First-principles data

RbCoBiCl6 in #149, (11-20)-oriented surface, d_slab = 10.0 Å
functional: GGA-PBEsol
maximum spin magnetic moment on a single atom: 2.454 Bohr magnetons